First-principles data

harmonic transition-state theory on RPBE//rev-vdW-DF2 predicts that AlH$_3$Cl* → AlH$_3$* + Cl* on Mo(110) has a log10(k$_{rev}$/s⁻¹) at 300 °C, per site at unit coverages of 5.5.

hybrid DFT (HSE06) predicts that monoclinic (P21/c) HfO$_2$ with La on 3.12% of cation sites and F on 1.56% of anion sites (unstressed, disorder represented by a single Hf$_{31}$LaO$_{63}$F quasirandom cell) (remark: not checked against measurements) has a ⟨ε$_∞$⟩ of 4.24.